AlLi2NaH6 (space group R3) / DFT (r2SCAN) / theoretical band gap 4.24 eV
Fe4Na6O9 (space group C2) / DFT (r2SCAN) / volume 12.9 Å³/atom
CoSnF7 (space group Cmcm) / DFT (r2SCAN) / formation energy -2.42 eV/atom
NaPF6 (space group R-3m) / hybrid DFT (HSE06) / theoretical least direct gap 9.48 eV / density 2.84 g/cm³ / energy above competing phases 44 meV/atom; vs measured: NaPF6 (Fm-3m): density 2.369 g/cm³ (298 K)
lithium magnesium orthosilicate (space group Imma) / r2SCAN+U / density 2.56 g/cm³
hexagonal Laves phase Mg2Ca / DFT (r2SCAN) / bulk modulus 32 GPa; vs measured: bulk modulus 28.9 GPa
CrRb3Cl5 (space group C2/c) / r2SCAN+U+rVV10 / density 3.10 g/cm³ / energy above competing phases 55 meV/atom
CoCuF6 (space group P2/c) / r2SCAN+U / density 4.27 g/cm³ / energy above competing phases 3 meV/atom